Computed values

Q: What does B3LYP-D4/C-PCM with 12 explicit outer waters give for Sc(C2H4NO2)(OH)(H2O)4⁺ (aq) (pentagonal bipyramidal, singlet, ligand bound by 1 amine N and 1 carboxyl O; ligand, in any protonation state: glycinate)?
A: The mean length of the Sc–O bonds to the ligand's carboxyl donors is 2.155 Å, the average Sc–N(amine) bond length is 2.348 Å, the average Sc–O(hydroxide) bond length is 2.003 Å, the mean scandium–oxygen distance for inner-sphere water ligands is 2.251 Å, the number of hydrogen bonds accepted from the solute by outer-shell water molecules is 9 and the number of H-bonds accepted from outer-shell waters is 4.